First-principles data

| compound | symmetry | case | functional | remark | result |
|---|---|---|---|---|---|
| m-ZrO2 | - | O-site C complexed with Zr-site Si (C_O–Si_Zr), charge +3, spin 1/2, on the O site with 3 Zr at a mean 2.09 Å, about C1 symmetry, nucleus: Zr with 6 O at 2.02 to 2.26 Å and 1 C at 2.73 Å, 2.73 Å from the atom with the most spin | PBEsol on HSE06 geometries | - | quadrupole coupling eQVzz/h of ⁹¹Zr 51.8 MHz; net spin on the atom (in its Voronoi cell) 0.097 electrons |
| ZrSiO4 | I41/amd | oxygen divacancy (Va_O–Va_O), charge -1, spin 1/2, about C2 symmetry, nucleus: Zr with 6 O at 2.23 to 2.32 Å, with the most spin | PBEsol on HSE06 geometries | not checked against measurements; this charge is never the stable one | quadrupole coupling eQVzz/h of ⁹¹Zr -18.7 MHz |
| HfZrO4 | Pc | Hf-site Ga complexed with O-site N (Ga_Hf–N_O), polar orthorhombic phase, Hf and Zr in alternate (001) planes, charge -1, spin 1/2, on the O site with 2 Hf and 1 Zr at a mean 2.11 Å, about C1 symmetry, nucleus: Zr with 6 O at 2.02 to 2.31 Å and 1 N at 2.25 Å, 2.25 Å from the atom with the most spin | PBEsol on HSE06 geometries | this charge is never the stable one | quadrupole coupling eQVzz/h of ⁹¹Zr 23.2 MHz; net spin on the atom (in its Voronoi cell) -0.004 electrons |